Calculated properties

defect chalcopyrite zinc gallium telluride (No. 82), antisite Ga on the Zn sublattice (Ga<sub>Zn</sub>), in the growth that favours it most | r2SCAN+rVV10 with HSE06 band edges | formation energy with Fermi level in mid gap 0.23 eV
hexagonal BABF (BaAl(BO<sub>3</sub>)F<sub>2</sub>) (No. 190), Mg atom occupying an Al lattice site (Mg<sub>Al</sub>) | r2SCAN with HSE06 band edges | emission width at 300 K (electron capture at charge 0) 0.89 eV
hexagonal Ni<sub>4</sub>CaB (No. 191), (0001) slab, top layer 3 Ni, then CaB<sub>2</sub> | r2SCAN meta-GGA | work function 4.93 eV
tetragonal Zn<sub>2</sub>La<sub>2</sub>SbAsO<sub>2</sub> (No. 99), (102) slab, top layer O, then Zn and Sb, from the bulk band edges | r2SCAN meta-GGA | electron affinity 3.13 eV
Sc2Cu2Zn3 (C2/m), (001) surface, ending in Zn over Zn | r2SCAN meta-GGA | work function 4.21 eV
alpha-Al2O3 (R-3c), F on O's site next to interstitial O | PBE0 (remark: F_O–O_i(-1) has rearranged away from the named sites) | binding energy (positive if they attract) (F_O(+1) + O_i(-2) → F_O–O_i(-1)) 3.65 eV
orthorhombic LiNO3·3H2O (Cmcm), (110) surface, terminated by a half layer of Li, with 2 O beneath, from the bulk band edges | r2SCAN+rVV10 | electron affinity 3.53 eV
orthorhombic CH<sub>10</sub>AlFN<sub>2</sub>O<sub>6</sub>P<sub>2</sub> (No. 63), vacant H site (Va<sub>H</sub>), site 8f at 0 0.52 0.63 | r2SCAN+rVV10 with HSE06 band edges | emission width at 300 K (hole capture at charge -1) 0.85 eV
BaSr3O4 (Cmmm), (130) surface, ending in half a plane of BaSr over O, from the bulk band edges | HSE06 hybrid DFT | ionization potential 3.42 eV
monoclinic IrAsS<sub>4</sub> (No. 12), (100) slab, top layer S, then S and IrAs, from the bulk band edges | HSE06 hybrid DFT | ionization potential 6.39 eV
monoclinic In<sub>2</sub>MoO<sub>10</sub>Te<sub>2</sub> (No. 14), F atom occupying an O lattice site (F<sub>O</sub>), site 4e at 0.08 0.05 0.33 | r2SCAN+rVV10 with HSE06 band edges | unpaired electrons (charge +1) 0.00 | unpaired electrons (charge 0) 1 | unpaired electrons (charge -1) 0.00
baddeleyite-type hafnia, hafnium–oxygen divacancy (Va<sub>Hf</sub>–Va<sub>O</sub>) | HSE06 hybrid DFT (remark: v_Hf–v_O(-4) may not be converged; shallow levels aren't counted) | lowest stable charge -4 e
cubic ordered Ga<sub>0.75</sub>Al<sub>0.25</sub>P (No. 215), (110) slab, top layer GaAlP<sub>2</sub>, then Ga<sub>2</sub>P<sub>2</sub>, from the bulk band edges | HSE06 hybrid DFT | ionization potential 5.85 eV
Mg3TeSe2 (Cc), Mg vacancy, site 4a at 0.03 0.41 0.02 | r2SCAN+rVV10 with HSE06 band edges | emission width at 300 K (hole capture at charge -2) 0.34 eV
monoclinic bismuth(III) selenide (Bi<sub>2</sub>Se<sub>3</sub>) (No. 12), (40-1) slab, top layer Se, then Bi, Se, Bi and Se | r2SCAN+rVV10 | outer atoms move out from slab middle (Se) -0.48 Å
monoclinic PbNpO<sub>8</sub>Te<sub>2</sub> (No. 12) | r2SCAN+rVV10 | layer spacing in the crystal 6.11 Å | shortest contact between layers 2.84 Å
monoclinic ZrO2 (P21/c), O vacancy, site 4e at 0.43 0.17 0.66 | r2SCAN with HSE06 band edges (remark: further charges may be stable) | emission width at 300 K (hole capture at charge +1) 0.62 eV
hexagonal CuCaAs (No. 194), (0001) slab, top layer a half-occupied layer of Ca, then CuAs, from the bulk band edges | r2SCAN meta-GGA (remark: The ionisation energy lies outside the usual range, so it may be wrong) | ionization potential 1.49 eV
IrSbP (P21/c), (100) surface, ending in Sb over Ir, from the bulk band edges | HSE06 hybrid DFT | ionization potential 5.14 eV
orthorhombic Nb<sub>8</sub>BaO<sub>14</sub> (No. 55), (010) slab, top layer O, then a half-occupied layer of O and 2 Nb, from the bulk band edges | HSE06 hybrid DFT | ionization potential 6.46 eV
monoclinic MoNaSbO<sub>5</sub> (No. 14), (100) slab, top layer O, then Na, from the bulk band edges | HSE06 hybrid DFT | ionization potential 7.48 eV
orthorhombic Bi3AlO6(010) (Cmc21), outermost layer 2 O, subsurface O | r2SCAN meta-GGA | surface energy 0.43 J/m²
hexagonal Ga2S3 (P61), Ga vacancy, site 6a at 0.01 0.33 0, in the growth that favours it most | r2SCAN with HSE06 band edges (remark: further charges may be stable) | formation energy with Fermi level in mid gap 1.44 eV
La3CuGeS7 (P63), Sb on Ge's site | r2SCAN with HSE06 band edges | zero phonon line (hole capture at charge 0) 1.59 eV | relaxation energy (hole capture at charge 0) 0.50 eV | mean phonon energy (hole capture at charge 0) 32 meV | lower bound on the Huang Rhys factor (hole capture at charge 0) 15.5 | classical barrier to nonradiative capture (hole capture at charge 0) 0.60 eV | emission peak if radiative (hole capture at charge 0) 1.09 eV
ordered inverse spinel zinc orthostannate (No. 91), vacant O site (Va<sub>O</sub>), site 8d at 0.01 0.26 0.76 | DD-RSH-CAM (remark: further charges may be stable) | zero phonon line (hole capture at charge +1) 3.43 eV | relaxation energy (hole capture at charge +1) 1.29 eV | mean phonon energy (hole capture at charge +1) 49 meV | lower bound on the Huang Rhys factor (hole capture at charge +1) 26.1 | classical barrier to nonradiative capture (hole capture at charge +1) 0.89 eV | emission peak if radiative (hole capture at charge +1) 2.14 eV
orthorhombic germanium monoxide (GeO) (No. 44) | r2SCAN+rVV10 | layer electron affinity 2.92 eV | layer thickness between outermost nuclei 2.31 Å | layer spacing in the crystal 6.49 Å | shortest contact between layers 4.17 Å
(Lu<sub>x</sub>Bi<sub>1−x</sub>)<sub>2</sub>Sn<sub>2</sub>O<sub>7</sub> (x = 0.1) (No. 227), configurationally random alloy | HSE06 hybrid DFT (remark: The cell didn't keep the structure that is given, since the atoms of one kind of site moved 0.35 Å together, so its values are those of a distorted form) | calculated band gap 4.01 eV
monoclinic Sc<sub>4</sub>CN (No. 10), (101) slab, top layer Sc, then C | r2SCAN meta-GGA | work function 2.95 eV
Sr2P2S6 (P21/c), (011) surface, ending in SrS over 2 S | r2SCAN meta-GGA | outer atoms move out from slab middle (S) 0.01 Å | outer atoms move out from slab middle (Sr) -0.53 Å
NaNdTiO4 (P4/nmm), Nd on Na's site, in the growth that favours it most | r2SCAN with HSE06 band edges (remark: further charges may be stable; The perfect crystal gains by a distortion that a defect or a carrier set off in another calculation, so it is probably unstable at 0 K, and these numbers are for the undistorted form) | formation energy with Fermi level at valence band top (charge +2) -7.35 eV
B2CS (I-42d), interstitial C | r2SCAN with HSE06 band edges (remark: further charges may be stable) | transition level above valence band (+2/+1) 0.01 eV | transition level below conduction band (+2/+1) 2.21 eV | transition level above valence band (+1/0) 0.91 eV | transition level below conduction band (+1/0) 1.32 eV
4H-silicon carbide, F atom occupying a C lattice site neighboring a vacant C site (F<sub>C</sub>–Va<sub>C</sub>) | HSE06 hybrid DFT | net spin moment (charge +3) 0 μB | net spin moment (charge +2) 1 μB | net spin moment (charge +1) 0 μB | net spin moment (charge 0) 1 μB | net spin moment (charge -1) 0 μB